Calculated properties

RPBE on r2SCAN geometries predicts that vacancy-mediated Co diffusion in V$_2$N (P-31m, trigonal) (on the V sublattice, in a pair with one V vacancy) has a transition-state cobalt magnetic moment of 0.24 μ_B.

PBEsol on r2SCAN geometries gives Co interstitial migration in Ti$_2$AlC (P6$_3$/mmc, hexagonal) a μ(Co) in the lowest-energy state of 0.0 μ_B.

RPBE on r2SCAN geometries gives the Co$_{Al}$ defect in Al$_3$Sc (Pm-3m, cubic) a local magnetic moment on Co of 0.0 μ_B.

RPBE on r2SCAN geometries gives the Co$_{Ta}$ defect in Ta$_2$AlC (P6$_3$/mmc, hexagonal) a local magnetic moment on Co of 1.03 μ_B.

optB86b-vdW on r2SCAN geometries predicts that Co on Ta's site in TaSi2 (P6222) has a local magnetic moment on Co of 0.0 μ_B.

RPBE on r2SCAN geometries gives vacancy-mediated Co diffusion in Ir (Fm-3m, cubic) (on the Ir sublattice, in a pair with one Ir vacancy) a transition-state cobalt magnetic moment of 1.28 μ_B.

optB86b-vdW on r2SCAN geometries gives the Co$_{Ni}$ defect in NiAl (Pm-3m, cubic) a local magnetic moment on Co of 0.0 μ_B.